DFT results

r2SCAN+rVV10 predicts that the band of the O-H stretch of weakly hydrogen-bonded OH bonded to Si (the higher in wavenumber of 2 such; 2 modes per cell) at the reacting site after the step O-Ru(C5H5)* + HCOOH → O-Ru(O2CH)* + CpH (earlier: RuCp2 binds at O-H and loses Cp as CpH) on α-cristobalite SiO2(101) with 4.9 single silanols per nm² (1.6 nm² cell) (remark: the product may have lower forms) has a mean length of the bonds involved in the stretch of 0.965 angstrom, a Cartesian force constant of the bonded pair projected onto the bond axis of 48.3 eV/Å² and a H···O H-bond distance of 2.49 angstrom.